Calculations on tetragonal La2Pd3RhSb4 (P-4m2) with r2SCAN meta-GGA yield a DOS(E_F) (with SOC) of 0.41 per eV per atom.
Calculations on tetragonal ordered Rb0.5K0.5HBr2 (I422) with r2SCAN+rVV10 yield an atomic volume of 28 Å³/atom.
Calculations on monoclinic As2SSe2 (C2/m) with r2SCAN+rVV10 shifted to the HSE06 gap yield a RI (long-wavelength limit) of 3.90, an optical dielectric constant of 15.2, an optical constant n at 589 nm of 5.21, a Δn(λ → ∞) of 0.697, a refractive-index anisotropy at 589 nm of 1.438 and a threshold energy for direct absorption of 1 per micrometer of 1.34 eV. Experiment gives As2SSe2 (amorphous) a refractive index of 2.7 (at 1550 nm).
Calculations on hexagonal Co3PTa2 (P6_3/mmc) with r2SCAN meta-GGA yield a DOS(E_F) (with SOC) of 0.70 per eV per atom and a cohesive energy per atom with spin-orbit coupling (SOC) of 5.80 eV atom⁻¹.